Computed values

Q: What does r2SCAN+rVV10 give for the reaction B2H6(g) → BH3* + BH3(g) (dissociative adsorption; one BH3 stays on the Ge atom) at the two atoms of one dimer (bare Ge and bare P) on otherwise hydrogen-covered germanium (001)-(2×1) surface (2.56 nm² cell)?
A: The B-Ge bond length of the newly formed bond in the product is 2.21 Å.